Computed values

PET-MAD-S 1.6+D3(BJ) (machine-learned potential) predicts that beta-HgS in F-43m has a formation energy from the elements of -0.27 eV per atom. Experimentally, it has a formation enthalpy of -12.9 kcal/mol (metacinnabar). HSE06 gives Al4Rh3Ru in P4/mmm a formation energy from the elements of -1.28 eV per atom. r²SCAN predicts that Rh2W in Cmcm has a formation energy from the elements of -0.25 eV per atom. HSE06+D3(BJ) predicts that NbIO4F2 in P1 has a formation energy from the elements of -1.77 eV per atom. SOGGA gives HfSnTaTi in P4mm a formation energy from the elements of -0.30 eV per atom. MACE-MPA-0 (machine-learned potential) predicts that Cd2MgTe3 in Pm has a formation energy from the elements of -0.63 eV per atom. r²SCAN gives Bi2ClInSe4 in C2/m (remark: doubtful: it relaxed to a cell whose proportions differ from the given one's by over 8%) a formation energy from the elements of -0.64 eV per atom. r²SCAN gives GeInNaO4 in I-4 a formation energy from the elements of -1.81 eV per atom. WC predicts that AlAuBa2 in P3m1 has a formation energy from the elements of -0.30 eV per atom. HSE06 predicts that Sc3SrZn2 in P4/mmm (remark: doubtful: it includes the strain energy of another functional's geometry) has a formation energy from the elements of -0.10 eV per atom. SCAN+rVV10 gives Ga4Li5 in P-3m1 (remark: doubtful: it includes the strain energy of another functional's geometry) a formation energy from the elements of -0.41 eV per atom. HSE06 gives P2Ru2Sc in I4/mmm (remark: doubtful: it includes the strain energy of another functional's geometry) a formation energy from the elements of -1.18 eV per atom. optB86b-vdW predicts that Pb2Se3Sn2Te in Pmmm has a formation energy from the elements of -0.48 eV per atom. optB88-vdW predicts that MgPbHgSnTe4 in P2/m (remark: doubtful: it includes the strain energy of another functional's geometry) has a formation energy from the elements of -0.37 eV per atom. r2SCAN+SOC predicts that ordered Ti0.75Hf0.25Zn in P4/mmm has a formation energy from the elements of -0.23 eV per atom. BEEF-vdW predicts that BiGa2S4Sb in P2 has a formation energy from the elements of -0.42 eV per atom. r²SCAN predicts that Li2CdTi6C3 in Cm (remark: doubtful) has a formation energy from the elements of -0.54 eV per atom. PET-OMat-S (machine-learned potential) gives BaCaCd2Zn2 in P-3m1 a formation energy from the elements of -0.29 eV per atom. PBEsol predicts that GePb3 in I-42d has a formation energy from the elements of 0.30 eV per atom. r²SCAN predicts that Ag2BrCl5Pb2 in Cm has a formation energy from the elements of -1.02 eV per atom. r2SCAN+D3(BJ)-ATM predicts that NaBaTeF in P4/nmm has a formation energy from the elements of -2.54 eV per atom. MACE-MPA-0 (machine-learned potential) gives Al6PtRu5 in C2/m a formation energy from the elements of -0.78 eV per atom. HSE06 gives AlGaLiZn2 in I-4m2 a formation energy from the elements of -0.02 eV per atom. PBEsol predicts that AgCoGaSSe2 in P1 (remark: not the ground state) has a formation energy from the elements of -0.27 eV per atom.